First-principles data

At the rev-vdW-DF2 level, SiH2Cl adsorbed on Si-terminated NiSi2(111) precovered with 9.5 Cl per nm² (1.15 nm² cell) (remark: the surface itself rearranges; the layer rearranges into a higher form than its reference, and a lower one may exist) shows a nearest-neighbour distance from adsorbate Si to surface Si of 2.44 angstrom, an adsorbate Si–H bond length of 1.48 angstrom and an adsorbate Si–Cl bond length of 2.07 angstrom.